transition-state theory with Eckart tunneling on CCSD(T)//ωB97X-D3(BJ) predicts that the homogeneous gas-phase silylation step Ti(CH₃)Cl₃ + SiH₄ → Ti(SiH₃)Cl₃ + CH₄ (remark: not checked against measurements; its basis overbinds saddles with such heavy atoms, so the barrier is probably too low) has a log10 k at 100 °C (high-pressure limit, k in cm³ molecule⁻¹ s⁻¹) of -29.5, a log10 k at 200 °C (high-pressure limit, k in cm³ molecule⁻¹ s⁻¹) of -26.1, a log10 k at 300 °C (high-pressure limit, k in cm³ molecule⁻¹ s⁻¹) of -23.8 and a log10 k at 400 °C (high-pressure limit, k in cm³ molecule⁻¹ s⁻¹) of -22.1. transition-state theory with Eckart tunneling on PBE0-D3(BJ)//ωB97X-D3(BJ) gives gas-phase NH₃ activation by Ru(dmbd)(CO)₂ to form the oxidative addition product RuH(dmbd)(NH₂)(CO)₂ (dmbd: 2,3-dimethylbutadiene) (remark: the same calculation in ωB97M-V missed its lab check on rates; may be far slower at low pressure) a log10 k at 100 °C (high-pressure limit, k in cm³ molecule⁻¹ s⁻¹) of -25.1, a log10 k at 200 °C (high-pressure limit, k in cm³ molecule⁻¹ s⁻¹) of -22.8, a log10 k at 300 °C (high-pressure limit, k in cm³ molecule⁻¹ s⁻¹) of -21.2 and a log10 k at 400 °C (high-pressure limit, k in cm³ molecule⁻¹ s⁻¹) of -20.0. transition-state theory with Eckart tunneling on ωB97M-V//ωB97X-D3(BJ) predicts that the gas-phase silylation Al(CH3CH(CH3)O)(CH3)2 + SiH4 → Al(CH3CH(CH3)O)(SiH3)(CH3) + CH4 (remark: not checked against measurements) has a log10 k at 100 °C (high-pressure limit, k in cm³ molecule⁻¹ s⁻¹) of -35.3, a log10 k at 200 °C (high-pressure limit, k in cm³ molecule⁻¹ s⁻¹) of -30.9, a log10 k at 300 °C (high-pressure limit, k in cm³ molecule⁻¹ s⁻¹) of -27.9 and a log10 k at 400 °C (high-pressure limit, k in cm³ molecule⁻¹ s⁻¹) of -25.7. transition-state theory with Eckart tunneling on ωB97M-V//ωB97X-D3(BJ) gives the gas-phase reaction Si(OCH3)3(CH2CH2CH3) + B(OH)(OSiH3)2 → Si(OCH3)2(CH2CH2CH3)(OB(OSiH3)2) + CH3OH (second reactant: a molecular model of boron's hydroxyl; surface modeled: silica) (remark: not checked against measurements) a log10 k at 100 °C (high-pressure limit, k in cm³ molecule⁻¹ s⁻¹) of -28.4, a log10 k at 200 °C (high-pressure limit, k in cm³ molecule⁻¹ s⁻¹) of -26.0, a log10 k at 300 °C (high-pressure limit, k in cm³ molecule⁻¹ s⁻¹) of -24.4 and a log10 k at 400 °C (high-pressure limit, k in cm³ molecule⁻¹ s⁻¹) of -23.2. transition-state theory with Eckart tunneling on PBE0-D3(BJ)//ωB97X-D3(BJ) gives the gas-phase reaction CH3C(O)OH + cyclo[NHSiH2NHSiH2] → CH3C(O)OSiH2NHSiH2NH2 (second reactant: a molecular model of a silazane ring of two Si; surface modeled: silicon nitride) (remark: not checked against measurements; a structure keeps a stray imaginary mode; overstated, as the saddle lies below the reactants) a log10 k at 100 °C (high-pressure limit, k in cm³ molecule⁻¹ s⁻¹) of -10.7, a log10 k at 200 °C (high-pressure limit, k in cm³ molecule⁻¹ s⁻¹) of -11.5, a log10 k at 300 °C (high-pressure limit, k in cm³ molecule⁻¹ s⁻¹) of -12.1 and a log10 k at 400 °C (high-pressure limit, k in cm³ molecule⁻¹ s⁻¹) of -12.5. transition-state theory with Eckart tunneling on PW6B95-D3(BJ)//ωB97X-D3(BJ) predicts that the gas-phase protolysis Rh(CH2CHCHCH2)Cp + HCOOH → Rh(CH2CHCHCH2)(HCOO) + CpH (remark: the same calculation in ωB97M-V missed its lab check on rates) has a log10 k at 100 °C (high-pressure limit, k in cm³ molecule⁻¹ s⁻¹) of -31.4, a log10 k at 200 °C (high-pressure limit, k in cm³ molecule⁻¹ s⁻¹) of -28.0, a log10 k at 300 °C (high-pressure limit, k in cm³ molecule⁻¹ s⁻¹) of -25.7 and a log10 k at 400 °C (high-pressure limit, k in cm³ molecule⁻¹ s⁻¹) of -24.0. transition-state theory with Eckart tunneling on PBE0-D3(BJ)//ωB97X-D3(BJ) predicts that the gas-phase reaction between ZnCl₂ and SiH₃ yielding ZnCl and SiH₃Cl by abstraction has a log10 k at 100 °C (high-pressure limit, k in cm³ molecule⁻¹ s⁻¹) of -12.4, a log10 k at 200 °C (high-pressure limit, k in cm³ molecule⁻¹ s⁻¹) of -12.4, a log10 k at 300 °C (high-pressure limit, k in cm³ molecule⁻¹ s⁻¹) of -12.3 and a log10 k at 400 °C (high-pressure limit, k in cm³ molecule⁻¹ s⁻¹) of -12.3. transition-state theory with Eckart tunneling on PW6B95-D3(BJ)//ωB97X-D3(BJ) gives the gas-phase oxidative addition WCp2 + SiH4 → WH(SiH3)Cp2 (remark: the same calculation in ωB97M-V missed its lab check on rates; spin-contaminated; needs a change of spin, so may be far slower; may be far slower at low pressure; strong spin-orbit coupling is left out) a log10 of the high-pressure rate constant k∞ (cm³ molecule⁻¹ s⁻¹) on the singlet potential energy surface at T = 100 °C of -16.3, a log10 of the high-pressure rate constant k∞ (cm³ molecule⁻¹ s⁻¹) on the singlet potential energy surface at T = 200 °C of -15.6, a log10 of the high-pressure rate constant k∞ (cm³ molecule⁻¹ s⁻¹) on the singlet potential energy surface at T = 300 °C of -15.1 and a log10 of the high-pressure rate constant k∞ (cm³ molecule⁻¹ s⁻¹) on the singlet potential energy surface at T = 400 °C of -14.8. transition-state theory with Eckart tunneling on ωB97M-V//ωB97X-D3(BJ) gives the vapor-phase conversion of VOCl₃ and Zn(C₂H₅)₂ into VO(C₂H₅)Cl₂ and Zn(C₂H₅)Cl by exchange of ligands (remark: not checked against measurements) a log10 k at 100 °C (high-pressure limit, k in cm³ molecule⁻¹ s⁻¹) of -18.0, a log10 k at 200 °C (high-pressure limit, k in cm³ molecule⁻¹ s⁻¹) of -17.5, a log10 k at 300 °C (high-pressure limit, k in cm³ molecule⁻¹ s⁻¹) of -17.1 and a log10 k at 400 °C (high-pressure limit, k in cm³ molecule⁻¹ s⁻¹) of -16.8. transition-state theory with Eckart tunneling on CCSD(T)//ωB97X-D3(BJ) predicts that the gas-phase reaction Ti(CH₃)Cl₃ + HCl → TiCl₄ + CH₄ (remark: the same calculation in ωB97M-V missed its lab check on rates; its basis overbinds saddles with such heavy atoms, so the barrier is probably too low) has a log10 k at 100 °C (high-pressure limit, k in cm³ molecule⁻¹ s⁻¹) of -22.0, a log10 k at 200 °C (high-pressure limit, k in cm³ molecule⁻¹ s⁻¹) of -20.2, a log10 k at 300 °C (high-pressure limit, k in cm³ molecule⁻¹ s⁻¹) of -19.0 and a log10 k at 400 °C (high-pressure limit, k in cm³ molecule⁻¹ s⁻¹) of -18.2. transition-state theory with Eckart tunneling on CCSD(T)//ωB97X-D3(BJ) predicts that the vapor-phase conversion of MoF₆ and BH₃ into MoHF₅ and BH₂F by exchange of ligands (remark: not checked against measurements; its basis overbinds saddles with such heavy atoms, so the barrier is probably too low) has a log10 k at 100 °C (high-pressure limit, k in cm³ molecule⁻¹ s⁻¹) of -16.3, a log10 k at 200 °C (high-pressure limit, k in cm³ molecule⁻¹ s⁻¹) of -15.4, a log10 k at 300 °C (high-pressure limit, k in cm³ molecule⁻¹ s⁻¹) of -14.8 and a log10 k at 400 °C (high-pressure limit, k in cm³ molecule⁻¹ s⁻¹) of -14.4. transition-state theory with Eckart tunneling on r2SCAN-D4//ωB97X-D3(BJ) predicts that the gas-phase reaction Si(CH₃)₄ + HCl → SiCl(CH₃)₃ + CH₄ (remark: the same calculation in ωB97M-V missed its lab check on rates) has a log10 k at 100 °C (high-pressure limit, k in cm³ molecule⁻¹ s⁻¹) of -32.1, a log10 k at 200 °C (high-pressure limit, k in cm³ molecule⁻¹ s⁻¹) of -28.0, a log10 k at 300 °C (high-pressure limit, k in cm³ molecule⁻¹ s⁻¹) of -25.3 and a log10 k at 400 °C (high-pressure limit, k in cm³ molecule⁻¹ s⁻¹) of -23.4. transition-state theory with Eckart tunneling on ωB97M-V//ωB97X-D3(BJ) predicts that the vapor-phase conversion of TiF₄ and Al(CH₃)₃ into Ti(CH₃)F₃ and Al(CH₃)₂F by exchange of ligands (remark: not checked against measurements; overstated, as the saddle lies below the reactants) has a log10 k at 100 °C (high-pressure limit, k in cm³ molecule⁻¹ s⁻¹) of -9.5, a log10 k at 200 °C (high-pressure limit, k in cm³ molecule⁻¹ s⁻¹) of -9.6, a log10 k at 300 °C (high-pressure limit, k in cm³ molecule⁻¹ s⁻¹) of -10.1 and a log10 k at 400 °C (high-pressure limit, k in cm³ molecule⁻¹ s⁻¹) of -10.5. transition-state theory with Eckart tunneling on ωB97M-V//ωB97X-D3(BJ) gives the gas-phase reaction Ru(EtCp)(dmpd) + SiH(NH2)3 → RuH(dmpd) + Si(NH2)3(cyclo[C(CH2CH3)CHCHCHCH]) (second reactant: a molecular model of a hydride on nitride; surface modeled: silicon nitride; dmpd: 2,4-dimethylpentadienyl) (remark: not checked against measurements; in ωB97M-V at 300 °C it's limited by the products' separation, so only an upper bound; another of the model's groups binds in the highest saddle, which may lie too low) a log10 k at 100 °C (high-pressure limit, k in cm³ molecule⁻¹ s⁻¹) of -49.5, a log10 k at 200 °C (high-pressure limit, k in cm³ molecule⁻¹ s⁻¹) of -40.7, a log10 k at 300 °C (high-pressure limit, k in cm³ molecule⁻¹ s⁻¹) of -35.0 and a log10 k at 400 °C (high-pressure limit, k in cm³ molecule⁻¹ s⁻¹) of -31.5. transition-state theory with Eckart tunneling on PW6B95-D3(BJ)//ωB97X-D3(BJ) gives the vapor-phase conversion of ReCl₅ and Si₂H₆ into ReHCl₄ and SiH₃SiH₂Cl by exchange of ligands (remark: not checked against measurements; strong spin-orbit coupling is left out) a log10 k at 100 °C (high-pressure limit, k in cm³ molecule⁻¹ s⁻¹) of -20.0, a log10 k at 200 °C (high-pressure limit, k in cm³ molecule⁻¹ s⁻¹) of -18.8, a log10 k at 300 °C (high-pressure limit, k in cm³ molecule⁻¹ s⁻¹) of -18.0 and a log10 k at 400 °C (high-pressure limit, k in cm³ molecule⁻¹ s⁻¹) of -17.4. transition-state theory with Eckart tunneling on CCSD(T)//ωB97X-D3(BJ) predicts that the gas-phase insertion of Rh(acac) into H₂O to form RhH(acac)(OH) (acac: acetylacetonate) (remark: the same calculation in ωB97M-V missed its lab check on rates; a ground state's spin is unsure; needs a change of spin, so may be far slower; may be far slower at low pressure; its basis overbinds saddles with such heavy atoms, so the barrier is probably too low) has a log10 of the high-pressure rate constant k∞ (cm³ molecule⁻¹ s⁻¹) on the singlet potential energy surface at T = 100 °C of -11.2, a log10 of the high-pressure rate constant k∞ (cm³ molecule⁻¹ s⁻¹) on the singlet potential energy surface at T = 200 °C of -11.8, a log10 of the high-pressure rate constant k∞ (cm³ molecule⁻¹ s⁻¹) on the singlet potential energy surface at T = 300 °C of -12.2 and a log10 of the high-pressure rate constant k∞ (cm³ molecule⁻¹ s⁻¹) on the singlet potential energy surface at T = 400 °C of -12.4.